{"formula": "4H-GaSe", "case": "+1% uniaxial strain parallel to [11-20]", "xc": "r2SCAN+D3(BJ)", "electron effective mass [electron masses]": 0.14, "measured": "unstrained GaSe (phase not stated): electron mass = 0.3 m_e (along c, direct-gap conduction band minimum)"}
{"formula": "LaScO3", "sg": "P3m1", "case": "at 1.5 GPa", "xc": "DFT (r2SCAN)", "electron effective mass [electron masses]": 1.04}
{"formula": "WSnO5", "sg": "#9", "case": "under 4 GPa", "xc": "MS2", "electron effective mass [electron masses]": 1.31}
{"formula": "Ge2SiN4", "sg": "Cc", "case": "-3% uniaxial strain along [010], other dimensions held", "xc": "DFT-PBEsol", "electron effective mass [electron masses]": 0.33}
{"formula": "YSb3Te6", "sg": "#8", "case": "lattice fixed to that of BiSb3Te6", "xc": "DFT (LDA)", "remark": "doubtful: the gap is so narrow that the bands may be inverted", "electron effective mass [electron masses]": 0.16}
{"formula": "AlInCdO4", "sg": "#74", "case": "+4.5% (001) biaxial strain, out-of-plane dimension fixed", "xc": "optB86b-vdW", "electron effective mass [electron masses]": 0.18}
{"formula": "Cs2HgSe2", "sg": "Pbam", "xc": "DFT-PBEsol", "electron effective mass [electron masses]": 0.41}
{"formula": "Pb2ZrTiO6", "sg": "P4mm", "xc": "AM05", "electron effective mass [electron masses]": 0.84}
{"formula": "SnGeS2", "sg": "#31", "xc": "rev-vdW-DF2", "remark": "doubtful", "electron effective mass [electron masses]": 0.25}
{"formula": "TaSbO5", "sg": "I4mm", "xc": "AM05", "electron effective mass [electron masses]": 0.94}
{"formula": "BN", "case": "sheet", "xc": "DFT-PBEsol", "electron effective mass [electron masses]": 0.93}
{"formula": "ZnCd2MgTe4", "sg": "#8", "case": "applied [100]–[010] shear of +3%", "xc": "GLLB-SC", "electron effective mass [electron masses]": 0.12}